Computed values

When ScInZr₂C₄ in Cmmm (at the lattice parameters of ScInZr₂N₄) is calculated with HISS, the near-Fermi-level density of states (DOS, window half-width ≈ 0.2 eV) is 0.398 states/eV per atom.
When YRu2GeSi in I4mm (+3% biaxial strain in the (001) plane) is calculated with r2SCAN+SOC (remark: doubtful: the average over energy may be far from the value at the Fermi level itself, and can even change the other way), the near-Fermi-level density of states (DOS, window half-width ≈ 0.2 eV) is 0.429 states/eV per atom.
We ran GGA-PBEsol on GeO2 in I41/amd and found that its lowest zone-centre optic mode frequency (negative when imaginary) is 192.7 cm^-1.
We ran HSE on NaLiCuPS₄ in I4̄ (under biaxial strain of -0.8% in the (001) plane) and found that its computed E_gap is 3.3 eV.